Compound & Functional & r(Si–Cl) of the reacting bond in the first reactant [angstrom] & Mayer bond order in reactant 1 of the Si–Cl bond involved in the reaction & Hirshfeld charge of Si in the first reactant [e] & Length of the reacting Si–Si bond in the second reactant [angstrom] & Bond order (Mayer) of the second reactant's Si-Si bond involved in the reaction & Hirshfeld partial charge on Si at the reaction site of the second reactant [e] \\
\hline
the gas-phase silylation SiCl4 + Si2H6 → SiH3SiCl3 + SiH3Cl & ωB97X-D3(BJ) & 2.02 & 1.25 & 0.34 & 2.33 & 0.95 & 0.2 \\